Computed values

crystal	space group	case	measured	functional	remark	result
hexagonal Ca5Bi3O12	#189	neutral native Bi interstitial, 40-atom cell, from the pure elements	-	HSE06	doubtful: it includes the strain energy of another functional's geometry	formation energy -0.2 eV
γ-Ni	-	neutral single vacancy, 27-atom cell, from the pure elements	Ni (fcc, Fm-3m): vacancy formation energy = 1.7 eV	MEAM (force field)	-	formation energy 1.5 eV
hexagonal Y5As3	#193	Sc-for-Y substitution (15-fold site), 1 in 20	-	SG4	doubtful: it includes the strain energy of another functional's geometry	substitution energy 0.3 eV
triclinic AuSb2F12	#2	-	-	LDA	doubtful: the average over energy may be far from the value at the Fermi level itself, and can even change the other way	density of states within about 0.4 eV of the Fermi level 0.192 states/eV per atom
hexagonal SnAsSe3	#186	2D slab, 1 layer	-	MS-PBEl	-	work function 5.0 eV
orthorhombic LaCuO3	#40	Ca-for-La substitution, 1 in 8	-	HSE06	doubtful	computed widest gap near the Fermi level 1.863 eV
monoclinic NaErCl4 (001) surface	#13	10.2 Å film	-	PBEsol	-	mean distance to the nearest neighbour 2.570 Å; distance between the film's outermost nuclei 9.204 Å; shortest distance between two atoms 2.489 Å
rhombohedral LaY4Se5	#166	-	-	PET-OMAD-S (machine-learned potential)	-	volume 24 Å³/atom
trigonal Ca3Pd2In3Ge	#157	-	-	PBEsol	-	density of states within about 0.4 eV of the Fermi level 0.414 states/eV per atom
rhombohedral Sr2BiI	#166	-	-	PET-MAD-S 1.6 (machine-learned potential)	-	lowest optical phonon at the zone centre (negative if imaginary) 46.39 cm⁻¹
Ca5Mg	P-6m2	neutral Ca vacancy (site 2 of 3), 24-atom cell	-	PBEsol	-	density of states within about 0.4 eV of the Fermi level 1.209 states/eV per atom
NiPdSi	P-62m	-	-	LDA	-	volume 12 Å³/atom
orthorhombic Ba2SrAu3Zn6Ga3	#42	-	-	r2SCAN	-	density of states within about 0.4 eV of the Fermi level 0.453 states/eV per atom; energy of mixing from BaAuZn2Ga and SrAuZn2Ga in the I4mm structure 1.526 meV/atom
tetragonal PdNiAu6 (100) surface	#139	4.0 Å film	-	PBEsol	-	density of states within about 0.2 eV of the Fermi level 0.922 states/eV per atom; largest spin moment on one atom 0.725 μB
cubic ScZrPtPd (110) surface	#216	4.6 Å film	-	PBEsol	-	surface energy 1.4 J/m2
cubic V6SnGe	#200	Si-for-Ge substitution, 1 in 4	-	PBEsol	-	density of states within about 0.4 eV of the Fermi level 1.276 states/eV per atom
tetragonal Mo5CuAl2	#115	neutral antisite Al on the Mo sublattice (next to 4 Al, 2 Cu and 8 Mo), 32-atom cell	-	LDA	-	density of states within about 0.4 eV of the Fermi level 0.606 states/eV per atom
trigonal NbW2	#164	-	-	PBEsol	-	volume 16 Å³/atom
rhombohedral Ca2Rh3Zn	#166	neutral antisite Ca on the Zn sublattice, 24-atom cell, from the pure elements	-	r2SCAN	-	formation energy 1.8 eV
ZrSnS4	-	2D slab	-	HSE12s	-	ionization energy 7.4 eV
tetragonal Pt3CuNiAl3	#107	-	-	EAM (force field)	doubtful: it relaxed to a cell whose proportions differ from the given one's by over 8%	bulk modulus 159 GPa
rhombohedral As4Se3	#166	Si-for-As substitution (3-fold site), 1 in 28	-	r2SCAN+D3(BJ)	doubtful: it includes the strain energy of another functional's geometry	substitution energy 0.6 eV
trirutile WV2O6	-	Au-for-W substitution, 1 in 4	-	PBEsol	-	substitution energy 5.2 eV
Sr3Ta2O8	R-3m	-	-	mBEEF	-	formation energy -3.3 eV/atom
Sr2HgP2	Cmc21	-	-	r2SCAN	-	lattice constant a 4.341 Å; lattice constant b 16.60 Å; lattice constant c 7.496 Å
RuAl2	I4/mmm	As substituting for Ru, 1 in 9	-	mBEEF	doubtful: it includes the strain energy of another functional's geometry	substitution energy 4.5 eV
tetragonal Hf2NbTe2	#139	2D slab, 3 layers	-	r2SCAN+D3(BJ)	-	computed band gap 0.0 eV
orthorhombic Cd2Pb3Sn3S8	#25	-	-	PET-OMat-S (machine-learned potential)	-	highest zone-centre vibration of the computed cell 246.9 cm⁻¹; energy of mixing from Pb5Sn3S8 and Cd5Sn3S8 in the Pmm2 structure 16.66 meV/atom
orthorhombic Y4Pd3Cu	#25	neutral Y vacancy (next to 1 Cu and 6 Pd), 32-atom cell	-	r2SCAN	-	mean outward shift of the defect site's first shell of neighbours 0.047 Å; largest shift of a host atom 0.107 Å
hexagonal Sr2PdGa3	#187	-	-	LDA	-	density of states within about 0.4 eV of the Fermi level 0.574 states/eV per atom
GeSbTe3	-	2D slab	-	LDA	-	density of states within about 0.4 eV of the Fermi level 0.527 states/eV per atom
Cd4ZnSTe4	R3m	-	-	PBEsol	-	hole mass (harmonic mean over directions) 0.140 m_e